Compound, Space group, Method, Result
strontium disulfide (SrS2), I4/mcm, r2SCAN meta-GGA, density 3.49 g/cm3; energy above the lowest-energy combination of other phases 22 meV/atom; atomisation energy per atom 4.19 eV per atom
TlAg2Sr, Imma, r2SCAN meta-GGA, density 8.08 g/cm3; energy above the lowest-energy combination of other phases 92 meV/atom; atomisation energy per atom 2.61 eV per atom; DOS at E_F 0.53 per eV per atom